{"compound": "monoclinic La4CuGaAs2F2", "space_group": "No. 12", "method": "DFT (r2SCAN)", "average volume per atom [Å³ per atom]": 23.6}
{"compound": "trigonal ThTe2", "space_group": "No. 164", "method": "DD-r²SCANH with spin-orbit coupling", "DD-r2SCANH minimum direct gap minus fundamental gap [eV]": 0.22}
{"compound": "orthorhombic Mn3Pt7Au2(010) surface", "space_group": "No. 20", "method": "DFT (r2SCAN)", "surface energy γ [J m⁻²]": 1.61}
{"compound": "rhombohedral MgThGe3O9", "space_group": "No. 148", "system": "neutral O vacancy, O-rich growth conditions", "method": "DFT (r2SCAN)", "defect formation enthalpy ΔHf [eV]": 5.23}
{"compound": "orthorhombic MgCd2BeS4(221) surface", "space_group": "No. 20", "method": "DFT (r2SCAN)", "surface energy γ [J m⁻²]": 0.42}
{"compound": "Pt2PbSn3", "space_group": "Pn-3m", "method": "DFT (r2SCAN)", "formation energy from the elements [eV per atom]": -0.36}
{"compound": "trigonal Mg9(CN2)7(OH)2F2", "space_group": "No. 164", "method": "r²SCAN+rVV10", "average volume per atom [Å³ per atom]": 10.7}
{"compound": "rhombohedral Ag8WSb7Te16", "space_group": "No. 166", "method": "DFT (r2SCAN)", "average volume per atom [Å³ per atom]": 28.0}